- Ru3Sb (P6_3/mmc, No. 194): WC density of states within about 0.2 eV of the Fermi level 1.608 states/eV per atom
- CaSr2O3 (P-3m1, No. 164), -0.5% equibiaxial strain in (0001): rSCAN volume 15.9 Å³ per atom
- SnAg4Sb (P4/mmm, No. 123), +0.5% equibiaxial strain in (110): AM05 density of states within about 0.2 eV of the Fermi level 0.320 states/eV per atom, energy relative to the unstrained cell 0.350 meV/atom, mean in-plane stress, positive in tension 0.669 GPa
- SnPbSeTe (Pmm2, No. 25): vdW-DF2 volume 36.0 Å³ per atom